DFT results

Crystal, Symmetry, Case, Method, Result
Cr1 Nb3 Ru2, Cmmm, -, r2SCAN, bare Drude plasma energy 3.96 eV; smallest eigenvalue of the unscreened plasma frequency tensor 3.72 eV; lowest plasmon energy 10.72 eV; solar absorptance of an opaque sample 38 %; luminous transmittance of a 10 nm thick film 11 %; hyperbolic bandwidth 0.00 eV
Gd(SeO4)Cl, C2/m, 155Gd Mössbauer spectrum, r2SCAN, isomer shift δ at the Gd site referred to a source embedded in SmPd3 0.61 mm/s; e²qQ for Gd -0.73 mm/s; EFG Vzz (Gd) -1.67 ×10²¹ V/m²; gadolinium electric field gradient (EFG) asymmetry parameter 0.73
F6 Fr2 Ni1 Rb1, I4/mmm, -, r2SCAN+U shifted to the HSE06 gap, optical absorption edge at 1 μm⁻¹ (direct transitions only) 3.19 eV; theoretical blueshift of the absorption onset from the bandgap 0.13 eV; optical absorption edge at 10 μm⁻¹ (direct transitions only) 5.29 eV; direct absorption coefficient at 589 nm 0.00 per μm; limiting efficiency of a 0.5-micrometre-thick solar cell based on the direct absorption spectrum 1.0 %
Pd1 Se1 Tl1, C2/m, -, r2SCAN+rVV10, Re εr at 633 nm wavelength 8.1; ε2 at 633 nm 20